Computed values

crystal  symmetry  system  theory  remark  result
Li2PdAl  F-43m  -  DFT (PBE)  -  average DOS within approximately ±0.2 eV of the Fermi level 0.367 states/eV per atom; average vF 8.464 10⁵ m/s
Ca2SeSO2  R3m  -  SevenNet-l3i5 (machine-learned potential)  -  softest optical mode frequency at q = 0 (negative if unstable) -51.49 cm-1
tetragonal HfZr₂GeO₈  I4̄  ε_biax = +0.5% in the (001) plane  DFT (PBEsol)  -  energy relative to the unstrained structure 0.754 meV/atom; mean biaxial stress (tension positive) 2.495 GPa
La2NiLiSb4  P-4m2  -1% biaxial strain in the (100) plane  MACE-MPA-0 (machine-learned potential)  -  energy relative to the unstrained structure 1.773 meV/atom; mean biaxial stress (tension positive) -1.131 GPa
rocksalt TaC  Fm3̄m  uniaxial strain ∥ [111]: -3%, transverse dimensions constant  DFT (PBE)  -  average DOS within approximately ±0.2 eV of the Fermi level 0.308 states/eV per atom; average vF 9.581 10⁵ m/s; energy relative to the unstrained structure 17.82 meV/atom; σ (uniaxial, tension positive) -17.39 GPa
rhombohedral ScCu₃Se₃  R3̄  ε_biax = +1.5% in the (0001) plane  DFT (PBEsol)  -  average volume per atom 18.2 Å^3/atom
monoclinic GaAl₇P₈  Pm  uniaxial strain ∥ [010]: -1%  r2SCAN meta-GGA  without LO-TO splitting  top zone-centre optical mode 443 cm-1
trigonal Cd₂SSe  P3m1  -  DFT-LDA  -  G_VRH 15.00 GPa; Young's modulus E in the Hill approximation 41.93 GPa; stiffness matrix element C11 89.07 GPa; stiffness matrix element C12 60.79 GPa; stiffness matrix element C13 52.63 GPa